First-principles data

formula & space group & system & method & remark & result \\
\hline
Ti6PdSn & P-3 & - & r2SCAN+D3(BJ) & - & density of electronic states g(E) within roughly 0.4 eV on either side of the Fermi level 1.054 states/eV per atom; energy difference ΔE with respect to the Pm-3 ordered configuration -22.06 meV/atom \\
Au3InSb2 & Cmcm, No. 63 & uniaxial strain ε = -1% along [100] & HSE06 hybrid DFT & - & density of electronic states g(E) within roughly 0.4 eV on either side of the Fermi level 0.315 states/eV per atom \\
Ta4V2Ge5 & Ibam & - & GGA-PBEsol & - & density of electronic states g(E) within roughly 0.4 eV on either side of the Fermi level 0.578 states/eV per atom \\
MnFe8Pt2Pd & Amm2, No. 38 & - & HSE06 hybrid DFT & not the ground state & density of electronic states g(E) within roughly 0.4 eV on either side of the Fermi level 0.344 states/eV per atom; degree of spin polarisation around EF -47.09 %; largest single-site spin moment (m_max) 4.092 μ_B \\
In2CuMnS4 & Amm2, No. 38 & - & GGA-PBEsol & - & density of electronic states g(E) within roughly 0.4 eV on either side of the Fermi level 0.357 states/eV per atom; degree of spin polarisation around EF -68.63 %; largest single-site spin moment (m_max) 3.790 μ_B; energy difference ΔE with respect to the I-42m ordered configuration 5.246 meV/atom \\
TaSn2PtS8 & P2/m, No. 10 & (001) in-plane biaxial strain of +1%, no out-of-plane cell relaxation & r2SCAN+rVV10 & doubtful: the average over energy may be far from the value at the Fermi level itself, and can even change the other way & density of electronic states g(E) within roughly 0.4 eV on either side of the Fermi level 0.229 states/eV per atom \\
Au2Co2TeO6 & C2/m, No. 12 & keeping the Ag2Co2TeO6 lattice & GGA-PBEsol & - & density of electronic states g(E) within roughly 0.4 eV on either side of the Fermi level 0.589 states/eV per atom; degree of spin polarisation around EF -56.47 %; largest single-site spin moment (m_max) 2.499 μ_B \\
Cr3GaC2 & P63/mmc & +1% uniaxial strain along [11-20], other dimensions held & r2SCAN meta-GGA & - & density of electronic states g(E) within roughly 0.4 eV on either side of the Fermi level 0.601 states/eV per atom; degree of spin polarisation around EF 45.03 %; largest single-site spin moment (m_max) 1.969 μ_B \\